Computed values

crystal & space group & method & result \\
\hline
tetragonal K$_2$HgSiTe$_4$ & I$\bar{4}$2m, no. 121 & r²SCAN+rVV10 & incompressibility 22 GPa \\
Cs2CuPdI5 & P4/mmm & r²SCAN & density 4.98 g/cm^3; decomposition energy ΔE$_d$ (compound minus competing phases) 61 meV/atom; cohesion energy 2.63 eV atom⁻¹ \\